DFT results

Crystal, System, Functional, Remark, Isotropic ⁹¹Zr HFCC [MHz]
monoclinic zirconium dioxide, "Si–Cl complex (SiZr–ClO), charge 0, spin 1/2, on the O site with 3 Zr at a mean 2.09 Å, about C1 symmetry, nucleus: Zr with 6 O at 2.11 to 2.30 Å and 1 Cl at 2.54 Å, with the most spin", DD-PBE0 on HSE06 geometries, "hardly checked against measurements for such a metal; this charge is never the stable one; much of the isotropic part may be the PAW potential's error; the isotropic part is numerically unsure by about 3 MHz; the orbital term is left out, and may be large; the isotropic part lacks core polarization", 58.4